Calculated properties

hexagonal barium fluoride | r²SCAN | energy relative to the fluorite structure: 95.56 meV/atom
LiBiS2 [R-3m], -1.5% biaxial strain in the (0001) plane | PBEsol | energy relative to the unstrained cell: 3.351 meV/atom | mean in-plane stress, positive in tension: -1.717 GPa